Calculated properties

UCa₂Na₂S₆ (space group C2/m, #12); r2SCAN+rVV10; computed least direct gap: 1.25 eV; computed band gap with spin-orbit coupling: 1.11 eV
Np₂NCl₃ (space group C2/m, #12); hybrid DFT (HSE06); computed least direct gap: 1.69 eV
Rb₃AsO₄ (space group Pnma, #62); hybrid DFT (HSE06); computed least direct gap: 5.22 eV; computed band gap with spin-orbit coupling: 5.22 eV
MnMg₂BiO₆ (space group R3, #146); hybrid DFT (HSE06); computed least direct gap: 2.19 eV
Au₂HgF₈ (space group P4/mcc, #124); hybrid DFT (HSE06); computed least direct gap: 3.63 eV; computed band gap with spin-orbit coupling: 3.50 eV; computed least direct gap with spin-orbit coupling: 3.50 eV
RbN₂H₆Cl (space group Ibam, #72); hybrid DFT (HSE06); computed least direct gap: 6.31 eV; computed band gap with spin-orbit coupling: 6.09 eV
AuHgRb₂I₆ (space group C2/m, #12); hybrid DFT (HSE06); computed least direct gap: 0.79 eV; computed band gap with spin-orbit coupling: 0.64 eV
apatite-type Mn₃Ba₅O₁₂F; hybrid DFT (HSE06); computed least direct gap: 3.63 eV
CdTe (space group I4/m, #87); hybrid DFT (HSE06); computed least direct gap: 1.64 eV; computed band gap with spin-orbit coupling: 1.45 eV; computed least direct gap with spin-orbit coupling: 1.45 eV [experiment: CdTe (zinc blende, F-43m): band gap = 1.5 eV; CdTe (zincblende, F-43m): band gap = 1.43 eV (298 K)]
CdZnSi2As4 (space group I-4); GW (G₀W₀@r2SCAN); computed least direct gap: 1.78 eV; quasiparticle weight at valence top: 0.78; quasiparticle weight at conduction bottom: 0.78; computed band gap with spin-orbit coupling: 1.72 eV; computed least direct gap with spin-orbit coupling: 1.72 eV
Zn₂BO₃Cl (space group R3̄c, #167); DFT (r2SCAN); computed least direct gap: 4.41 eV
RhAlSr₂O₆ (space group Fm3̄m, #225); hybrid DFT (HSE06); computed least direct gap: 1.15 eV
YbPS₄ (space group I4₁/acd, #142); hybrid DFT (HSE06); computed least direct gap: 1.40 eV
CaSr₄Te₅ (space group I4/mmm, #139); hybrid DFT (HSE06); computed least direct gap: 2.46 eV; computed band gap with spin-orbit coupling: 2.09 eV; computed least direct gap with spin-orbit coupling: 2.16 eV
Li2AcRhH8 (space group P-3m1); hybrid DFT (HSE06); computed least direct gap: 3.33 eV; computed band gap with spin-orbit coupling: 2.90 eV; computed least direct gap with spin-orbit coupling: 3.26 eV
ZnCoPuO6 (space group P-31c); hybrid DFT (HSE06); computed least direct gap: 2.39 eV